We ran r²SCAN on Ra2EuBiO6 (R-3) and found that its closest Bi–O contact distance is 2.11 angstrom, its closest Eu–O contact distance is 2.28 angstrom and its closest Ra–O contact distance is 3.01 angstrom. When monoclinic Ni8Al2Sn (No. 12) is calculated with r²SCAN, the Vzz at the Al nucleus is -0.69 ×10²¹ V/m², the EFG asymmetry parameter η at the Al site is 0.90, the absolute value of the nuclear quadrupole coupling constant of aluminum is 2.46 MHz, the highest NQR transition frequency for Al is 0.662 MHz, the Vzz at the Sn nucleus is -4.91 ×10²¹ V/m² and the EFG asymmetry parameter η at the Sn site is 0.03. When the 121Sb Mössbauer spectrum of Hf6GeSb2 (P-62m) is calculated with r²SCAN, the Sb isomer shift δ (vs. InSb) is 2.61 mm/s, the quadrupole coupling eQV_zz at the Sb site is -0.99 mm/s, the Vzz at the Sb nucleus is 2.25 ×10²¹ V/m² and the EFG asymmetry parameter η at the Sb site is 0.00. We ran r²SCAN on the 119Sn nuclear gamma resonance (NGR) spectrum of tetragonal SrIr2InSn (No. 129) and found that its Sn isomer shift relative to CaSnO3 or SnO2 is 1.52 mm/s, its Sn quadrupole splitting is 0.62 mm/s, its Vzz at the Sn nucleus is -7.46 ×10²¹ V/m² and its EFG asymmetry parameter η at the Sn site is 0.00.